DFT results

Crystal; Symmetry; System; Method; Result; experiment
WSeTe; #58; arsenic replacing tellurium, 1/8 substitution; rev-vdW-DF2; "calculated maximum bandgap in the neighbourhood of the Fermi energy 0.652 eV; calculated energy gap between occupied and unoccupied states 0.000 eV"; -
germanium carbide (GeC); #160; -; B3LYP; "calculated maximum bandgap in the neighbourhood of the Fermi energy 3.484 eV; calculated energy gap between occupied and unoccupied states 3.484 eV"; -
wurtzite aluminum nitride; #186; neutral nitrogen self-interstitial, 36-atom simulation cell; HSE06@PBE; "calculated maximum bandgap in the neighbourhood of the Fermi energy 1.904 eV; calculated energy gap between occupied and unoccupied states 1.736 eV; total magnetic moment per cell 1 Bohr magnetons; largest atomic spin magnetic moment 0.211 Bohr magnetons"; undoped AlN (2H wurtzite, P63mc): band gap 6.3 eV (direct)
sodium iron trifluoride (NaFeF3); #63; -; DFT (PBE); "calculated maximum bandgap in the neighbourhood of the Fermi energy 1.093 eV; calculated energy gap between occupied and unoccupied states 0.187 eV"; -